DFT results

1. potassium thallium iron bromide KTlFeBr$_{5}$ (C2/c): r2SCAN+U+rVV10 effective mass of electrons at an angle of 3° to the crystallographic a axis 22 m_0, effective electron mass at 3° to the ab-plane normal 30 m_0, electron effective mass along b 31 m_0
2. Tl2SrMgF6 (C2/m): r²SCAN conduction-band effective mass along the bc-plane normal 0.29 m_0, electron effective mass along b 0.73 m_0, electron effective mass along the c axis 0.75 m_0
3. lithium calcium chloride Li$_{2}$Ca$_{3}$Cl$_{8}$ (Cmce): r2SCAN+rVV10 m$_{e}$* along a 0.85 m_0, electron effective mass along b 1.5 m_0, electron effective mass along the c axis 1.9 m_0
4. KCrO3F (P1): r²SCAN effective mass of electrons at an angle of 17° to the crystallographic a axis 6.0 m_0, electron effective mass at 21° from the normal to the ac plane 7.9 m_0, electron m* at 19° relative to the c axis 11 m_0
5. C$_{20}$H$_{30}$Se (C2): r2SCAN+rVV10 m$_{e}$* along a 1.2 m_0, electron effective mass along b 2.0 m_0
6. Pb3Zn3WO6(PO4)2 (P321): r²SCAN electron eff. mass (ab plane) 24 m_0, electron effective mass along the c axis 0.91 m_0
7. chromium oxide Cr$_{5}$O$_{12}$ (Pbcn): r2SCAN+U electron effective mass along the c axis 4.5 m_0, electron effective mass along b 14 m_0
8. sodium lithium plutonium bromide NaLiPuBr$_{6}$ (P-31c): r2SCAN+rVV10 electron eff. mass (ab plane) 28 m_0, electron effective mass along the c axis 6.8 m_0